Calculated properties

When the reaction SiH4(g) + Cl* → H* + SiH3Cl(g) (exchange with a surface group; the two bonds swap partners) at a surface Si atom on Si(001)-(2×1):Cl at an in-plane strain of −3.0% (2.22 nm² cell) is calculated with transition-state theory on HSE06-D3(BJ)//r²SCAN+rVV10 (remark: not checked against measurements), the log10 of the rate of crossing the barrier in s⁻¹ (from the gas at 1 Torr, per free site, 400 °C) is -8.6, the log10 of the rate of crossing the barrier in s⁻¹ (from the gas at 1 Torr, per free site, 600 °C) is -5.9, the log10 of the rate of crossing the barrier in s⁻¹ (from the gas at 1 Torr, per free site, 800 °C) is -4.2 and the log10 of the rate of crossing the barrier in s⁻¹ (from the gas at 1 Torr, per free site, 1000 °C) is -3.0. When the reaction O-H* + ZrCl4 → O-ZrCl3* + HCl (first ligand exchange) on α-cristobalite SiO2(101) with 4.9 single silanols per nm² (1.63 nm² cell) is calculated with transition-state theory on RPBE//r²SCAN+rVV10 (remark: r2SCAN+rVV10 missed its lab check on barriers; a lower path may exist; the saddle may be that of another motion), the log10 of the rate of crossing the barrier in s⁻¹ (from the gas at 1 Torr, per free site, 300 °C) is -4.5 and the log10 of the rate of crossing the barrier in s⁻¹ (from the gas at 1 Torr, per free site, 400 °C) is -3.6.